RPBE gives a 2-atom Ti cluster on Cu(100) (lowest form found, unreacted with the surface) (remark: the same calculation in r2SCAN+rVV10 missed its lab check) a binding energy per atom relative to isolated adatoms (positive = bound) of 0.44 eV, an E_(N−1) + E1 − EN (adsorbed clusters and isolated adatom) of 0.87 eV, an excess energy per atom relative to the bulk metal of 1.30 eV and a binding energy per atom relative to free atoms (positive = bound) of 3.52 eV. scalar-relativistic r2SCAN gives a two-atom system of uncharged Ar and Cr in free space (lowest-lying state found, taken as positive with the positive pole at Cr) a μ(R = 1.8 Å) of -3.75 D, a μ(R = 2 Å) of -3.43 D, a μ(R = 2.2 Å) of -2.97 D, a μ(R = 2.4 Å) of -2.44 D, a μ(R = 2.6 Å) of -1.92 D and a μ(R = 2.8 Å) of -1.46 D. harmonic transition-state theory on rev-vdW-DF2 predicts that cyclo[CCHCHCHCHCH]* → cyclo[CCCHCHCHCH]* + H* on C54-type TiSi2(111) with Si termination (remark: this method missed its lab check on barriers) has a log10 of the rate constant of the forward reaction in s⁻¹ at 200 °C of 1.1, a log10 of the rate constant of the forward reaction in s⁻¹ at 300 °C of 3.2, a log10 of the rate constant of the forward reaction in s⁻¹ at 400 °C of 4.6 and a log10 of the reverse rate constant in s⁻¹ at 300 °C, per site at unit coverages of 1.6. HSE06 hybrid DFT predicts that As_{Zr} in monoclinic ZrO2 (P21/c) (charge 0, spin 1/2, about C1 symmetry, nucleus: O with 1 As at 2.15 Å and 3 Zr at 2.18 to 2.33 Å, 2.15 Å from the atom with the most spin) (remark: this charge is never the stable one) has a Np↑ − Np↓ in the atom's PAW sphere of 0.146 electrons. r2SCAN+rVV10 predicts that the etch step (*N)2(*NH)Hf(NH2) + HF(g) + H2O(g) → (*N)2(*NH)HfF + H2O(g) + NH3(g) (HF replacing NH2, with H2O as the proton's relay; Hf in place of the reacting Si atom; the site also has a dative bond to *NH) on β-Si3N4(0001) with 6.0 NH2 and 6.0 NH per nm² (1.50 nm² cell) has a newly formed Hf–F bond distance in the product state of 1.96 Å. r2SCAN meta-GGA predicts that Si on O's site in B-Nb2O5 (C2/c) (on the 8f site with 2 Nb neighbours at a mean 1.94 Å) has a nearest-neighbour Si–O distance, charge state +6 of 1.72 Å, a silicon displacement from the lattice site in the +6 charge state of 2.08 Å, a nearest-neighbour Si–O distance, charge state +4 of 1.74 Å and a silicon displacement from the lattice site in the +4 charge state of 2.00 Å. r2SCAN with a full core hole predicts that an O atom (neighbours Ga at 1.81 Å (which has 4 O), Zn at 1.96 Å (4 O), In at 2.00 Å (4 O); 2.56 Å from the defect) at an O vacancy (charge +2; the missing O was bonded to 2 In and 1 Zn; nearest metals In at 2.0 Å, In at 2.1 Å, Zn at 2.8 Å, Zn at 3.5 Å and Ga at 3.6 Å) in InGaZnO4 (amorphous) (spectrum broadened by 1 eV, photon energies calibrated using the experimental ZnO peak) (remark: not checked against measurements; a learned potential made the glass; includes a lasting rearrangement of the glass) has a peak absorption cross section at the oxygen K edge (1st peak out of 2) of 0.94 Mb and an O K-edge absorption cross section at the 2nd of 2 peaks of 0.39 Mb. G0W0@r2SCAN + r2SCAN relaxation energies gives La_{C} in 4H-SiC (P63mc) (Wyckoff 2b site, 4-fold coordinated by Si, mean neighbour distance 1.88 Å) (remark: less sure for a partly filled d or f shell; the host's gap may be too narrow; not converged with the cell's size; not checked against measurements) a (0/-) level relative to the valence band maximum of 2.44 eV. r2SCAN+rVV10 gives one Na atom on defect-free freestanding single-layer 1H-WS2 (at its final position after adsorption) (remark: the spin state depends on the k-mesh) a μ_Na (Hirshfeld) of 0.00 μB and a M_tot of 1 μB. rev-vdW-DF2 predicts that Co/Si-terminated CoSi(100) with one Co atom 0.1 Å below the surface replaced by Zn (remark: this method missed its lab check on pure metals; the clean slab may be magnetic) has an energy to replace one cobalt atom with zinc, using solid zinc and ferromagnetic solid cobalt as reservoirs of 0.47 eV. r2SCAN meta-GGA gives an O atom (bonded to 3 Ga; 3.77 Å from the defect) at interstitial H (charge -1; as H on metal; nearest metals Zn at 1.6 Å, In at 1.9 Å, In at 3.0 Å, Zn at 3.3 Å and Zn at 3.3 Å) in amorphous InGaZnO_x (In/Ga/Zn molar ratio 2/2/1) (remark: not checked against measurements; a learned potential made the glass; usually not the lowest form at this charge; includes a lasting rearrangement of the glass; without the cell's charged background, about 0.2 eV higher per unit of positive charge; with the core hole its sign may differ) an initial-state O 1s core-level binding energy shift relative to the O average in the defect-free film of 0.70 eV and an O 1s binding energy shift in the initial-state approximation, relative to the same atom without the defect of 0.15 eV. rev-vdW-DF2 gives CH3Br on Mo(110) a change in zero-point energy upon adsorption of -0.01 eV, a q_ads (Bader) of -0.13 e, a Δφ on adsorption at 1.12 nm² per adsorbate of -0.70 eV and a highest harmonic wavenumber of the adsorbate of 3118 cm⁻¹. r2SCAN+rVV10 predicts that the etch step (*O)3Si(NH2) + HCl(g) → (*O)2SiCl(NH2) + *OH (HCl breaking the Si-O back bond) on α-cristobalite SiO2(101) with 4.9 single silanols per nm² (1.63 nm² cell) has an E_HOMO (slab, before reaction, vs. vacuum) of -7.46 eV, a lowest unoccupied orbital energy of the initial slab on the absolute vacuum scale of -1.41 eV and a change Δp in the outward component of the cell's electric dipole moment from the starting surface to the activated complex of -0.17 e Å. ωB97M-V//r2SCAN+rVV10 gives ClF3 adsorbed on Ge(100)-(2×1), with one H on each dimer atom (coverage 0.78 per nm², reacted: split into FCl (on H) and 2 × F (on Ge), 2 Cl-F bonds opened) (remark: not checked against measurements; other products may be lower) an adsorption energy with surface reaction, referenced to the gas-phase molecule (exothermic negative) of -5.31 eV. RPBE//rev-vdW-DF2 predicts that the reaction C2H2* → CHC* + H* on Ni-terminated δ-Ni2Si(100) (axes b < a < c) has an intrinsic activation energy of the surface step, from the adsorbed reactant of 1.15 eV and a transition-state level on the energy profile, with the gas-phase reactant as zero of -0.28 eV. LAK on r2SCAN geometries predicts that an O atom (bonded to 3 In and 1 Zn; 3.11 Å from the defect) at an O vacancy (charge +2; the missing O was bonded to 4 In; nearest metals In at 2.1 Å, In at 2.2 Å, In at 2.4 Å, In at 2.8 Å and In at 3.6 Å) in amorphous In-Zn-O with In:Zn = 5:1 (remark: such values missed their lab check; a learned potential made the glass) has a C_Q(¹⁷O) of 4.26 MHz.